Computed values

compound & case & functional & remark & initial-state In 1s core-level shift (CLS) from the mean In binding energy in the defect-free film [eV] & initial-state indium 1s core-electron binding energy minus that of the same atom without the defect [eV] \\
\hline
InGaZnO₄ quenched into the amorphous state at 270 K ps⁻¹ & In atom (bonded to 5 O; 3.59 Å from the defect) at an O vacancy holding one H (charge -1; as H on metal; the missing O was bonded to 2 In, 1 Ga and 1 Zn; nearest metals Ga at 1.8 Å, Zn at 1.9 Å, In at 2.3 Å, In at 3.5 Å and In at 3.6 Å) & r2SCAN meta-GGA & not checked against measurements; a learned potential made the glass; metals trap two of the electrons, and in HSE06 such forms are almost never as stable as charge +1; includes a lasting rearrangement of the glass; without the cell's charged background, about 0.2 eV higher per unit of positive charge; with the core hole its sign may differ & -0.14 & -0.08 \\